Simulation summary

RPBE on r²SCAN+rVV10 geometries gives a shorted capacitor of polar (Pca21) Hf0.5Zr0.5O2 (001) between Mo(110) electrodes (8 cation planes thick, ordered alloy, bcc Mo strained to fit the film, abrupt single-domain model, polarization counted from cubic fluorite, with Ti in place of all the outermost cations at its top interface, polarized toward the top interface) (remark: not checked against measurements) an out-of-plane E-field in the film (negative if depolarizing) of 2.9 MV/cm. LDA on r²SCAN+rVV10 geometries predicts that a shorted capacitor of polar (Pca21) Hf0.5Zr0.5O2 (001) between W(110) electrodes (8 cation planes thick, ordered alloy, bcc W strained to fit the film, abrupt single-domain model, polarization counted from cubic fluorite, with 1/6 O added for each outermost cation at its top interface, polarized toward the top interface) (remark: not checked against measurements) has an out-of-plane E-field in the film (negative if depolarizing) of 2.3 MV/cm. LDA on r²SCAN+rVV10 geometries predicts that a shorted metal-ferroelectric-metal structure of Pca2_1 ZrO₂(001) with N-terminated WN(0001) as top and bottom electrodes (tFE = 8 cation layers, WN (NiAs type) strained to the FE, abrupt interfaces, single domain, P referenced to Fm-3m fluorite) (remark: not checked against measurements; the electrode is strained by up to 6.8%; an electrode reconstructed) has an out-of-plane E-field in the film (negative if depolarizing) of 11.2 MV/cm. RPBE on r²SCAN+rVV10 geometries gives a shorted capacitor of polar (Pca21) Hf0.5Zr0.5O2 (001) on Ti-ended TiN(111) and under Pd(111) (8 cation planes thick, ordered alloy, rock-salt TiN and fcc Pd strained to fit the film, abrupt single-domain model, polarization counted from cubic fluorite, polarized away from the top interface) (remark: not checked against measurements; the top electrode is strained by up to 5.4%; the film became distorted at an interface) an out-of-plane E-field in the film (negative if depolarizing) of -8.9 MV/cm. LDA on r²SCAN+rVV10 geometries gives the VN(001)/w-Al₀.₆₇Sc₀.₃₃N(0001)/VN(001) heterostructure under short-circuit boundary conditions (monodomain ordered-alloy ferroelectric (zigzag minority-cation chains) 8 cation layers thick, B1 VN constrained to its in-plane lattice, abrupt interfaces) (remark: not checked against measurements; sensitive to spin) an out-of-plane E-field in the film (negative if depolarizing) of -3.9 MV/cm. r²SCAN+rVV10 gives a short-circuited Mo(110)/wurtzite Al₀.₆₇Sc₀.₃₃N(0001)/Mo(110) capacitor (8 cation planes thick, ordered alloy with zigzag chains of the rarer cation, bcc Mo strained to fit the film, abrupt single-domain model, with Sc in place of all the outermost cations at its top interface, polarized toward the top interface) (remark: not checked against measurements) an out-of-plane E-field in the film (negative if depolarizing) of 7.2 MV/cm. PBEsol on r²SCAN+rVV10 geometries gives a shorted capacitor of polar (Pca21) ZrO2 (001) between Re(0001) electrodes (8 cation planes thick, hcp Re strained to fit the film, abrupt single-domain model, polarization counted from cubic fluorite) (remark: not checked against measurements; the electrode is strained by up to 6.0%) an out-of-plane E-field in the film (negative if depolarizing) of 4.7 MV/cm. r²SCAN+rVV10 predicts that (0001)-oriented wurtzite Al₀.₆₇Sc₀.₃₃N between short-circuited titanium-terminated TiN(111) electrodes (thickness 8 cation planes, minority-cation zigzag chains, B1 TiN at the film's in-plane lattice, abrupt single-domain model, top electrode's interfacial metal atoms all swapped for Ta, P pointing down, away from the top interface) (remark: not checked against measurements; the electrode is strained by up to 5.6%; an electrode reconstructed) has an out-of-plane E-field in the film (negative if depolarizing) of 5.8 MV/cm. RPBE on r²SCAN+rVV10 geometries gives the Au/o-HfO₂/Au stack in short circuit ((001)-oriented Pca2_1 film, (111)-oriented metal) (tFE = 8 cation layers, Au (fcc) strained to the FE, abrupt interfaces, single domain, P referenced to Fm-3m fluorite) (remark: not checked against measurements; an electrode reconstructed) an out-of-plane E-field in the film (negative if depolarizing) of 0.8 MV/cm. LDA on r²SCAN+rVV10 geometries gives an IrAl(001)/PbZr₀.₅Ti₀.₅O₃(001)/IrAl(001) capacitor (P4mm film, Ir-terminated electrodes) under short-circuit boundary conditions (17 cation planes thick, ending in (Zr,Ti)O2, ordered alloy, CsCl-type IrAl strained to fit the film, abrupt single-domain model) (remark: not checked against measurements; the electrode is strained by up to 5.7%; sensitive to the k-mesh; carriers spilled into the film in r2SCAN+rVV10, so barriers and fields reflect a pinned band edge, not the interface) an out-of-plane E-field in the film (negative if depolarizing) of -3.4 MV/cm. r²SCAN+rVV10 gives (0001)-oriented wurtzite Al₀.₈₆B₀.₁₄N between short-circuited nitrogen-terminated VN(111) electrodes (single-domain film of 8 cation layers, zigzag-chain ordering of the minority cation, NaCl-type VN coherently strained to the film) (remark: not checked against measurements; an electrode reconstructed; an interface reacted; sensitive to spin) an out-of-plane E-field in the film (negative if depolarizing) of -1.0 MV/cm.